NaFe$_2$F$_6$ [P321] by r²SCAN+U → ΔH$_f$ -2.70 eV/atom
Y$_2$CdS$_4$ thiospinel by r²SCAN+rVV10 → atomic volume 25.1 Å^3/atom
Fe$_2$OF$_4$·2H$_2$O [Cmce] by r²SCAN+U → maximum local magnetic moment 3.77 μB, μ$_{0M}$ 0.00 T, energy of the lowest non-ferromagnetic order relative to the ferromagnetic state -244 meV per magnetic atom
CsTiF$_5$ [Fmm2] by DFT-PBE → mass density 1.82 g/cm3, decomposition energy ΔE$_d$ (compound minus competing phases) 6 meV atom⁻¹, cohesion energy 4.99 eV/atom
CuZn$_2$GaO$_4$ [P$\bar{3}$m1] by DFT-r2SCAN → atomic volume 11.4 Å^3/atom
NiMnO$_2$ [R$\bar{3}$m] by r²SCAN+U → elastic shear modulus 86 GPa, E 224 GPa
Rb$_3$LaV$_2$O$_8$ [P$\bar{3}$m1] by DFT-r2SCAN → theoretical band gap 3.90 eV
Ni$_3$Zn [I4/mmm] by DFT-r2SCAN → mass density 9.11 g/cm3, decomposition energy ΔE$_d$ (compound minus competing phases) 13 meV atom⁻¹, cohesion energy 3.97 eV/atom, N(E$_F$) 0.70 per eV per atom
KBiO2 [C2/c] by r²SCAN with spin-orbit coupling → spin splitting at the top of the valence band with the r2SCAN meta-GGA 0.000 meV, Rashba parameter at the VBM (r2SCAN) 0.00 eV Å, r²SCAN spin-splitting energy ΔE at the CBM 0.000 meV, α$_R$ (CBM, r2SCAN) 0.00 eV Å, valley splitting at the valence band maximum (r2SCAN) 0.000 meV
LiLuMo$_2$O$_8$ [I$\bar{4}$] by DD-r²SCANH with spin-orbit coupling → theoretical band gap 5.46 eV; vs observed: LiLuMo2O8 (scheelite-type, I41/a): band gap 3.58 eV
GdCo$_2$Ni$_4$Si$_4$ [C2/m] by DFT-r2SCAN → mass density 7.68 g/cm3, decomposition energy ΔE$_d$ (compound minus competing phases) 172 meV atom⁻¹, cohesion energy 5.06 eV/atom, N(E$_F$) 0.43 per eV per atom
La$_2$Os$_2$S [P6$_3$/mmc] by r²SCAN+rVV10 → mass density 9.28 g/cm3, decomposition energy ΔE$_d$ (compound minus competing phases) 53 meV atom⁻¹, cohesion energy 6.67 eV/atom, N(E$_F$) 0.90 per eV per atom